Simulation summary

crystal, case, functional, remark, result
an O vacancy near the interface of amorphous SiO2 on amorphous InGaZnO4 (model 2), 0.5 Å into the amorphous InGaZnO4 from interface 1, HISS, one site in one model; the glass itself may hold the carrier; includes a wider rearrangement of the stack; a lower structure may be missing; the same calculation in HSE06 missed its lab check, transition level above valence band of amorphous InGaZnO4 (+2/0) 3.41 eV
"V_O complex with 2 N replacing 2 neighboring O, near the a-Al2O3/a-InGaZnO4 interface", "z = 0.2 Å into amorphous InGaZnO4, with z = 0 at interface 1", HSE, one site in one model; one charge is only metastable; the defect moves or rebonds away from this site; includes a wider rearrangement of the stack; this method missed its lab check, transition level above valence band of amorphous InGaZnO4 (+2/+1) 2.78 eV